Si6C5Ge [Cm]
functional: PBE+SOC
density of states within about 0.4 eV of the Fermi energy: 0.104 states/eV per atom

SnGeSi14 [Cm]
functional: DFT-LDA
remark: doubtful: the gap is so narrow that the bands may be crossed or inverted
computed energy band gap: 0.04 eV

2H-SiGe, (11-20) facet, hydrogen-terminated film, 5.9 Å thick
functional: HSE06@PBE
computed E_g^dir: 3.251 eV

Zn4Si3GeN8 [P1]
functional: PBE+D3(BJ)
remark: doubtful: it includes the strain energy of another functional's geometry
heat of formation: -0.74 eV per atom

SnGeHf2O6, zirconium substitutional on hafnium in a sheet, 1/6 substitution
functional: DFT (PBEsol)
remark: doubtful
IP: 5.91 eV

MgZn2-type BaMg2
functional: r2SCAN meta-GGA
computed energy band gap: 0.00 eV

In4GaSb5 [R3m]
functional: MACE-MPA-0 (machine-learned potential)
elastic modulus C44: 15.55 GPa

O3-NaScO2, (11-20) facet, slab thickness = 6.3 Å
functional: DFT (PBEsol)
⟨d_NN⟩: 2.075 angstrom
distance between the top and bottom atomic planes of the slab: 4.783 angstrom
closest atom–atom distance: 1.962 angstrom

4H-Ge [P6_3/mmc], (0001) facet, hydrogen-terminated film, 6.7 Å thick
functional: LAK
remark: doubtful: it includes the strain energy of another functional's geometry
surface energy referenced to the bulk and molecular H2: 0.208 J/m2

argutite (GeO2), neutral oxygen vacancy, supercell size: 24 atoms
functional: DFT (PBE)
computed maximum bandgap in the neighbourhood of the Fermi energy: 1.438 eV
computed gap between the highest occupied and lowest unoccupied levels: 1.438 eV
expt.: undoped GeO2 (rutile, P42/mnm): optical gap = 5.35 eV (direct-allowed transition)

In7As4Sb3 [P1], tin substitutional on indium (site 2 of 4), 1/14 substitution
functional: r2SCAN meta-GGA
remark: doubtful
ΔE_sub: 0.95 eV

Te4Se5 [P1], iodine substitutional on tellurium (site 4 of 4), with 25% iodine
functional: DFT (PBEsol)
computed gap between the highest occupied and lowest unoccupied levels: 0.000 eV

MnP-type PtSi, (001) facet, slab thickness = 14.8 Å
functional: PET-OMat-S (machine-learned potential)
surface formation energy: 1.39 J/m2

NaIn [Pm-3m], (110) surface, 13.4 Å film
functional: DFT-LDA
density of states within about 0.2 eV of the Fermi energy: 0.529 states/eV per atom

In2Al2Se3Te3 [Pm], free-standing 2D crystal, 2L
functional: PBE+D4
remark: doubtful
workfunction: 5.00 eV

Pd2Ni3 [C2/m], (001) facet, slab thickness = 10.9 Å
functional: DFT (PBE)
magnetization M: 0.58 μB/atom

ZrTi3Si8 [Cm], neutral Ti vacancy (site 1 of 2), 24-atom cell
functional: revPBE
density of states within about 0.4 eV of the Fermi energy: 0.307 states/eV per atom

LiAg2 [P-3m1], (0001) surface, 20.4 Å film
functional: PBE+D3
workfunction: 3.99 eV

NiAl, (110) thin film, ~8 Å thick, outermost Al replaced by Fe
functional: DFT (PBEsol)
density of states within about 0.2 eV of the Fermi energy: 0.909 states/eV per atom
spin polarization near E_F: -45.40 %
maximum local spin moment: 2.993 μB

TiSiN2O [Cc], (010) facet, slab thickness = 11.6 Å
functional: DFT (PBE)
CBM depth below vacuum: 3.40 eV

TiAs [P6_3/mmc], (11-20) facet, slab thickness = 9.1 Å
functional: DFT (PBE)
workfunction: 4.23 eV

In2PAs [R3m], (11-20) facet, slab thickness = 6.4 Å
functional: PET-OMAD-S (machine-learned potential)
surface formation energy: 0.63 J/m2

LaLu5Sc2O12 [Cm]
functional: DFT (PBE)
remark: doubtful
effective mass of electrons: 0.52 m_e

Ga2AlAsSb2, (010) film, about 9 Å thick ({100} on the underlying tetragonal axes)
functional: PW91
IP: 4.72 eV

ScSi2NbO8 [I-4m2]
functional: HSE06 hybrid DFT
computed maximum bandgap in the neighbourhood of the Fermi energy: 4.495 eV
computed gap between the highest occupied and lowest unoccupied levels: 4.495 eV

In2GaN3 [P3m1], Mg substituting for In (site 2 of 2), 25% Mg
functional: DFT (PBEsol)
remark: doubtful: the moment doesn't fit the electron count, so bands are partly filled on this k-mesh
total magnetic moment per cell: 0.754 μB
maximum local spin moment: 0.496 μB

VTa2NbO8 [Cmm2]
functional: WC
density of states within about 0.4 eV of the Fermi energy: 0.413 states/eV per atom
spin polarization near E_F: 29.58 %
maximum local spin moment: 2.018 μB

TiMo6 [C2/m], (100) facet, slab thickness = 8.9 Å
functional: DFT-LDA
workfunction: 4.34 eV

GeSiO4 [P21/c], (001) surface, 7.1 Å film
functional: PBEsol+D3
CBM depth below vacuum: 4.08 eV

GaAlAsP [Cm], (010) facet, slab thickness = 11.8 Å
functional: r2SCAN+D4
IP: 5.57 eV

In3AlP4 [P3m1], (11-20) surface, 4.1 Å film
functional: DFT (PBEsol)
surface formation energy: 0.57 J/m2

fergusonite YNbO4 [C2/c], neutral yttrium vacancy, supercell size: 24 atoms
functional: r2SCAN meta-GGA
total magnetic moment per cell: 3.002 μB
maximum local spin moment: 0.478 μB